Simulation summary

Within r2SCAN, of the electrons alone, at long wavelengths, Rb2PdI6 in I4/mmm is found to have an optical birefringence of 1.887 and a refractive index of 3.200.

CsCl-type MgO was studied in hybrid DFT (HSE06), where its calculated Eg (direct) equals 5.34 eV, its mass per unit volume equals 3.72 g/cm³ and its formation energy ΔEcp relative to the most competing phases equals 801 meV/atom. Experimentally, MgO (Fm-3m) has a density of 3.58 g/cm³ (Irtran 5). Experimentally, MgO (rock-salt, Fm-3m) has a band gap of 7.8 eV (approximate).

InCl in P4/nmm was studied in r2SCAN+rVV10, where its mass per unit volume equals 4.27 g/cm³, its formation energy ΔEcp relative to the most competing phases equals 27 meV/atom and its cohesive energy Ec equals 2.96 eV/atom. In experiments on InCl (P213), the cohesive energy is 2.95 eV per atom. In experiments on InCl (cubic, P213), the density is 4.19 g/cm³ (298 K).

Cu3NbSe4 in I-42m was studied in DD-r2SCANH with spin-orbit coupling, where its DD-r2SCANH minimum direct gap minus fundamental gap equals 0.21 eV.